B on C's site next to interstitial H in C [Fd-3m] (charge 0, atom: B with 1 H at 1.19 Å and 4 C at 1.53 to 1.87 Å, part of the defect) was studied in HSE06 ΔSCF on r2SCAN geometries (remark: such values missed their lab check, which had only other elements), where its B 1s binding energy minus that of boron substituting for carbon in charge state -1 equals 2.82 eV. Within scalar-relativistic CCSD(T), an isolated La⁰–Lu⁰ atom pair (lowest state found, E(AB) − E(A) − E(B)) (remark: not checked against measurements) is found to have an interaction energy at a separation of 1.2 Å of 126.2 eV, an interaction energy at a separation of 1.3 Å of 83.96 eV, an interaction energy at a separation of 1.4 Å of 55.82 eV, an interaction energy at a separation of 1.5 Å of 37.26 eV, an interaction energy at a separation of 1.6 Å of 24.95 eV and an interaction energy at a separation of 1.8 Å of 10.97 eV. Within HISS + one-dimensional multiphonon theory with HSE06 coupling, Li on Ga's site in β-Ga2O3 [C2/m] (on the Ga site with 4 O neighbours at a mean 1.84 Å, net spin 1 μB at charge -1 and 0 μB at charge -2, in a metastable form at charge -2) (remark: the host also self-traps holes; from an extrapolated curve; other routes probably dominate; such values missed their lab check badly, and real capture can be far faster) is found to have a σp(T = 300 K) for direct multiphonon capture of a hole at a defect of charge -2 of 8.9e-16 cm². Within LDA, wurtzite AlN:Hf with 6.25% cation-site substitution and 2.08% of cation sites vacant for charge compensation ((0001) film, equibiaxial strain -3%, one SQS realization (Al₄₄Hf₃N₄₈), single polarization domain) (remark: the same calculation in r2SCAN+rVV10 missed its lab check) is found to have an out-of-plane d33,f of a substrate-clamped film of 3.04 pm/V. Within r2SCAN molecular dynamics, one impact of a neutral 35 eV Ar atom on MgO(100) surface without adsorbates (incident along the normal, on a line that passes 1.09 Å from O at the top and 1.11 Å from Mg at the top, slab at 0 K, depths below the host's highest atom, negative above it) (remark: the total energy wasn't well conserved; one trajectory, not a mean) is found to have a projectile kinetic energy at 28 fs of 8.59 eV, a projectile kinetic energy at 42.1 fs of 2.22 eV, a projectile kinetic energy at 113 fs of 2.20 eV, a projectile kinetic energy at 141.8 fs of 5.45 eV, a projectile kinetic energy at 176.4 fs of 7.25 eV and a projectile kinetic energy at 198.3 fs of 7.27 eV. Within PW6B95-D3(BJ)//ωB97X-D3(BJ), the reactant adduct of the vapor-phase abstraction step SiH(CH₃)₃ + O → Si(CH₃)₃ + OH (on the triplet surface) (remark: not checked against measurements) is found to have an enthalpy relative to the separated reactants at 298 K of -9.4 kJ/mol. one N atom replacing one Si atom 4.4 Å under the Si-terminated (112) face of MoSi₂ in its tetragonal form (N moves off-site on relaxation) was studied in r2SCAN+rVV10 on rescaled rev-vdW-DF2 geometries (remark: the same calculation in rev-vdW-DF2 missed its lab check on pure metals), where its ΔE for host + NH₃(g) → host with N in place of one Si + 3/2 H₂(g) + Si(s) equals 4.17 eV. Within rev-vdW-DF2, CF3C(O)CO adsorbed on Rh(211) is found to have a q_ads (Bader) of -0.82 e, an adsorbate-induced work function change, one adsorbate per 1.07 nm² of 0.56 eV and a highest harmonic vibrational frequency of the adsorbate of 1395 cm-1.